r2SCAN-D4//ωB97X-D3(BJ) gives the gas-phase dissociation SiF3(NHtBu) → SiF2(NHtBu) + F (remark: not checked against measurements) a ΔE_diss(0 K) of 6.85 eV.

r2SCAN+rVV10 predicts that Ce-doped polar orthorhombic ZrO2 (Pca2₁) with Ce on 6.25% of cation sites ((111) layer under equibiaxial strain of 0%, one Zr30Ce2O64 special quasi-random cell, domain-wall-free polarization reversal through the tetragonal phase) (remark: this method missed its lab check; real films switch at far lower fields) has an intrinsic E_c from the steepest slope of the path (forward) of 8.7 MV/cm and an intrinsic coercive field for backward switching, from the steepest slope of the energy path of 8.6 MV/cm.

PBEsol on rescaled r2SCAN geometries predicts that cleavage on the (110) plane of MoSi2 (I4/mmm) (C11b-type, cleavage between two mixed Mo–Si planes spaced 2.26 Å apart) (remark: not checked against measurements) has a relaxed cleavage energy (sum over both faces, 1×1 cell) of 4.88 J/m2, an ideal work of separation W_sep to create two unrelaxed surfaces of 5.03 J/m2 and a rigid-block cohesive strength estimated at the separation of maximum traction in r2SCAN of 37.4 GPa.

r2SCAN-D4//PBE0-D3(BJ) predicts that the gas-phase reaction La(iPr-fmd)3 + H2O → La(OH)(iPr-fmd)2 + HiPr-fmd (iPr-fmd: N,N'-diisopropylformamidinato) (remark: not checked against measurements) has a reaction enthalpy change, ΔH_rxn (298 K) of 22.5 kJ mol⁻¹.

RPBE//rev-vdW-DF2 predicts that the reaction MoF5* + BH2* → MoF4* + BH2F* on Mo(110) precovered with 23.2 B per nm² (1.12 nm² cell) (remark: this method puts whole depositions too far uphill; a ligand has nearly left the adsorbed molecule; an adsorbed state may be short-lived; a bond is so stretched that an adsorbate may be little more than its pieces) has a ΔE of reaction with adsorbates at infinite separation of -1.35 eV.

B2GP-PLYP-D3(BJ)//ωB97X-D3(BJ) predicts that gaseous IrOBr4 (name: tetrabromooxoiridium) (remark: not checked against measurements) has a first adiabatic ionization energy (cation relaxes to a rearranged structure) of 9.11 eV, a VEA of 3.62 eV and an adiabatic electron affinity EA_ad of 4.34 eV.

ωB97M-V/C-PCM//B3LYP-D4 gives acid hydrolysis of the Si-O bond in Si(OH)3-OB(OH)2 (a borosilicate glass cluster model) with H3O⁺ in aqueous solution (3 additional explicit H₂O, etchant at 1 mol L⁻¹, associative reaction path) (remark: this method missed its lab check; probably too high, as the hydronium must stay beside the bond) a G_rel of the reactant complex (RC) at 25 °C, with the infinitely separated reactants set to zero of 31.7 kJ mol⁻¹, a G_rel of the Si–O bond-forming, H-transfer transition state TS1 (25 °C, zero at separated reactants) of 83.2 kJ mol⁻¹, a ΔG(INT) vs. separated reactants (adduct, 25 °C) of 65.3 kJ mol⁻¹, a free energy of the second transition state (Si–O bond breaking and hydrogen transfer) with respect to the isolated reactants at 25 °C of 82.7 kJ mol⁻¹ and a Gibbs free energy of the product complex relative to the separated reactants at 25 °C of 38.9 kJ mol⁻¹.

PBEsol on HSE06 geometries predicts that the (N_As + Va_Ga) complex in zinc-blende GaAs (F-43m) (charge -1, spin 1, about Cs symmetry, nucleus: As with 3 Ga at 2.44 to 2.47 Å, 3.61 Å from the atom with the most spin) has a C_Q(⁷⁵As) of 26.4 MHz and a spin-up minus spin-down electron count in the atom's Voronoi cell of 0.150 electrons.

HSE06 on r2SCAN+rVV10 geometries gives Te-doped polar orthorhombic Hf0.5Zr0.5O2 (Pca2₁) with Te on 3.12% of cation sites (stress-free, single Zr16Hf15TeO64 special quasirandom structure, lowest-barrier path found without constraints for polarization reversal in 32 formula units) a calculated bandgap energy (at the transition state) of 4.47 eV.

r2SCAN meta-GGA gives S substituting for Al at the metastable form of the coincidence interface of IrAl(110) with O-terminated α-quartz SiO2(0001) (1 solute per 1.27 nm², 10:6 surface unit cell match, twist angle 0°, SiO2 strain 1.4% and -0.6%) (remark: not checked against measurements; an idealized interface, with no sites tried inside the SiO2; the partner has distorted; the clean interface may be only metastable; the host has moments that may be an artifact; the solute relaxes over 1 Å off that site) an E_seg,min (from a substitutional site in bulk IrAl, negative if bound) of -3.55 eV.

LC-ωPBE-D3(BJ)/SMD//B3LYP-D4 predicts that the aqueous cleavage of the Si-O bond of Si(OH)2F-OSi(OH)3 (a cluster model of SiO2) by water (helped by NH4⁺) (3 additional explicit H₂O, etchant at 1 mol L⁻¹, associative reaction path) (remark: this method missed its lab check) has a G_rel of the reactant complex (RC) at 25 °C, with the infinitely separated reactants set to zero of 10.1 kJ mol⁻¹, a ΔG of TS1 for Si-O bond formation at 25 °C with respect to the separate reactants of 46.9 kJ mol⁻¹, a free energy of intermediate 1 (adduct) at 25 °C with respect to the separated reactants of 37.2 kJ mol⁻¹, a G(TS2) − G(separated reactants) for H transfer at 25 °C of 57.4 kJ mol⁻¹, a Gibbs free energy change from the separated reactants to the second intermediate, an adduct, at 25 °C of 50.9 kJ mol⁻¹ and a Gibbs energy ΔG of transition state 3 (hydrogen transfer step) with respect to infinitely separated reactants at 25 °C of 57.6 kJ mol⁻¹.

CCSD(T)//ωB97X-D3(BJ) gives the gas-phase dissociative ionization e⁻ + BH3(py) → BH2(py) + H⁺ + 2 e⁻ (py: pyridine) (remark: not checked against measurements) a thermodynamic threshold (T = 0 K) of 16.63 eV.